CuBS [#160]; PBE; net magnetic moment μ 0.00 μB per atom
MgZn(TeO3)2 [#146]; PBE; V/N 17.6 Å3/atom
Ni11Fe4S16 [#156]; r2SCAN; maximum local magnetic moment 3.54 Bohr magnetons; saturation magnetization 0.06 T; abs((N_↑ − N_↓)/(N_↑ + N_↓)) at E_F 24 %; energy of the lowest non-ferromagnetic order relative to the ferromagnetic state -104 meV per magnetic atom
MoSCl3 [C2/c]; PBE; formation energy per atom -0.83 eV atom⁻¹
MgVSi2O6 [#15]; PBEsol+DMFT at 600 K; relative spectral weight of the magnetic ions at the poorer edge of that gap 10 %
Mn3Co3B2 [#38]; r2SCAN; V/N 10.1 Å3/atom
MnSbF8 [#5]; HSE06; maximum local magnetic moment 3.12 Bohr magnetons; saturation magnetization 0.00 T
CuCdBS3 [#8]; HSEsol; calculated E_g (direct) 2.74 eV; crystal density 4.62 g/cm³
PtAu2I2Cl2 [#2]; r²SCAN+rVV10; net magnetic moment μ 0.00 μB per atom
BiIrF6 [#148]; r2SCAN; calculated bandgap 2.12 eV
bismuth cobaltite [#54]; r²SCAN+U; calculated E_g (direct) 0.99 eV
GaCr4S8 [#216]; PBE; V/N 18.0 Å3/atom
Tl2Cd2Te3 [#119]; PET-MAD, harmonic, on a structure that the potential relaxed and DFT didn't; lowest Γ-point optical phonon frequency from a machine-learned potential (negative if imaginary) 22 cm^-1; highest Γ-point phonon frequency without LO-TO splitting (machine-learning potential) 144 cm^-1; phonon ω_min over cell-doubling q (ML potential, < 0 if imaginary) -9 cm^-1; most negative phonon frequency (MLIP, 0 if no imaginary modes) -9 cm^-1; MLIP maximum phonon frequency 155 cm^-1
elpasolite Cs2KCoF6; G0W0 from r²SCAN; minimum direct gap from r²SCAN-based G₀W₀ 5.71 eV; difference between the direct and fundamental band gaps (G0W0 from r2SCAN) 0.00 eV
Sr2CrTaO6 [#225]; r²SCAN+U; saturation magnetization 0.00 T
Ba2MnO4F2·H2O [#113], u: 11.0, double counting: following, kelvin: 600; PBEsol+DMFT at 600 K with U = 11 eV, paramagnetic; calculated paramagnetic-phase band gap from dynamical mean-field theory 0.0 eV; largest screened local moment along one axis from paramagnetic DMFT 1.0 Bohr magnetons; maximum DMFT instantaneous local moment √⟨m_z²⟩ 1.92 Bohr magnetons